Simulation summary

At the r2SCAN meta-GGA level, YAu2ZnAl2 intermetallic (P-3m1) shows an avg. Bader charge (Y) of 1.78 e, an avg. Bader charge (Au) of -2.53 e, an avg. Bader charge (Zn) of 0.14 e and an avg. Bader charge (Al) of 1.57 e. At the r2SCAN meta-GGA level, Nb2Mo4Ge3C3 (C2/c) shows a D(EF) of 0.59 per eV per atom. According to HSE06 hybrid DFT, C17H18N2OS (P-1) has a computed band-gap energy of 3.8 eV. According to r2SCAN+rVV10, C6H6N2O2 (P21/c) has an E_form of -0.3 eV atom⁻¹. At the HSE06 hybrid DFT level, Ag7BiSe6 (R3) shows a computed band-gap energy of 0.0 eV. At the HSE06 hybrid DFT level, PuH2Br6 (C2/c) shows a computed band-gap energy of 1.6 eV. According to r2SCAN meta-GGA, Cu4CoBr6F (Cm) has a site-averaged Co spin moment (incl. induced contributions) of 2 μB. According to r2SCAN+rVV10, the francium potassium antimonide FrKSb3 (Fmmm) has a CIELAB lightness of 60, a CIE a* of -4, a b* of -1 and a CIELAB chroma C* of 4. At the r2SCAN+U level, CuFe2(P2O7)2 (P21/c) shows a C46 of 8.9 GPa. According to r2SCAN meta-GGA, Zr2Ag2GeSiAs2 (P-4m2) has an intensity reflection coefficient at 450 nm of 46 %, an intensity reflection coefficient at 550 nm of 48 %, an intensity reflection coefficient at 633 nm of 49 % and an intensity reflection coefficient at 650 nm of 49 %. At the HSE06 hybrid DFT level, the cesium potassium iridium oxide Cs2KIrO6 (Fm-3m) shows a computed band-gap energy of 1.5 eV. According to r2SCAN meta-GGA, Cr6RuIr5 (Immm) has a Cr spin moment magnitude (with SOC) of 2.62 μB. According to r2SCAN meta-GGA, HfCr2Pt9 intermetallic (P4/mmm) has an avg. Bader charge (Hf) of 2.00 e, an avg. Bader charge (Cr) of 1.17 e and an avg. Bader charge (Pt) of -0.48 e. According to r2SCAN meta-GGA, Tb4Si3S12 (P21/c) has an electron occupation of the 5d subshell per terbium atom of 1.7, an electron occupation of the 3p subshell per silicon atom of 2.2, an electron occupation of the 3p subshell per sulfur atom of 4.7 and a normalized first moment of the occupied S 3p projected density of states about the VBM of -2.23 eV. According to r2SCAN+U, the potassium silver nickel fluoride KAgNi2F6 (P4/mmm) has a me* of 0.65 m0. According to r2SCAN meta-GGA, the yttrium chromium gallium carbide Y2Cr4Ga3C3 (C2/c) has a computed band-gap energy of 0.0 eV.